Computed values

Within GGA-PBE, KLiSn4Te5 [I-4] is found to have a magnetic moment of 0.00 μ_B/atom.
Within HSE, BaCa6O7 [#71] is found to have a magnetic moment of 0.00 μ_B/atom.
Within r²SCAN+rVV10, Si4O7S [#1] is found to have a magnetic moment of 0.00 μ_B/atom.
Within r²SCAN, Ti2MoSn [#225] is found to have a magnetic moment of 0.00 μ_B/atom.
Within r²SCAN+rVV10, Ba2AgS2Br2 [#139] is found to have a magnetic moment of 0.00 μ_B/atom.
Within r²SCAN, TlPbSe2 [#121] is found to have a magnetic moment of 0.00 μ_B/atom.
CsTaI6 [#148] was studied in r²SCAN, where its magnetic moment equals 0.00 μ_B/atom.
SrSnS3 [#62] was studied in r²SCAN, where its magnetic moment equals 0.00 μ_B/atom.
Within r²SCAN, Cs2CaSiO4 [#62] is found to have a magnetic moment of 0.00 μ_B/atom.
Within r²SCAN, NaTi2N3 [Cmc21] is found to have a magnetic moment of 0.00 μ_B/atom.
CaTiN2 [#194] was studied in r²SCAN, where its magnetic moment equals 0.00 μ_B/atom.
KPtSi [#129] was studied in r²SCAN, where its magnetic moment equals 0.00 μ_B/atom.